With rev-vdW-DF2//r2SCAN+rVV10, we obtain for the reaction O-H* + Y(MeCp)3 → O-Y(MeCp)2* + MeCpH (Y(MeCp)3 = tris(methylcyclopentadienyl)yttrium) at a full inhibitor layer of butanethiol (bound by BuSH + OH* → C4H9S* + H2O; 3.3 per nm²) on amorphous HfO2 with 6.7 OH per nm² (1.19 nm² cell) (remark: not checked against measurements; a surface atom is drawn up, over an unknown barrier; one patch of a glass that a learned potential made; the separated products may be too high) a reaction energy between isolated reactants and isolated products of 0.27 eV.